Crystal & Space group & Case & Functional & CO adsorption energy (HSE06+D4) [eV] \\
\hline
Sm2YAu3Sb4 & Cc & (010) surface & the study of adsorption in HSE06+D4 (starting from r2SCAN's structures) & -0.78 \\
Nb6I13F & C2221 & (010) surface & the study of adsorption in HSE06+D4 (starting from r2SCAN+rVV10's structures) & -0.87 \\
β-Ga2Se3 & - & (010) surface, slab: large & the study of adsorption in HSE06+D4 (starting from r2SCAN+rVV10's structures) & -0.50 \\
CuGaSiTe2Se2 & C2 & (100) surface, slab: large & the study of adsorption in HSE06+D4 (starting from r2SCAN+rVV10's structures) & -0.77 \\
BeSnP2 & I-42d & (100) surface, slab: large & the study of adsorption in HSE06+D4 (starting from r2SCAN+rVV10's structures) & -1.14 \\
Li2PaI6 & P-31c & (10-10) surface, slab: large & the study of adsorption in HSE06+D4 (starting from r2SCAN+rVV10's structures) & -0.37 \\
Ba3In2O6 & I4/mmm & (001) surface, slab: large & the study of adsorption in HSE06+D4 (starting from r2SCAN's structures) & -0.81 \\
SrCa2GeI2 & C2/m & (001) surface, slab: large & the study of adsorption in HSE06+D4 (starting from r2SCAN+rVV10's structures) & -0.81 \\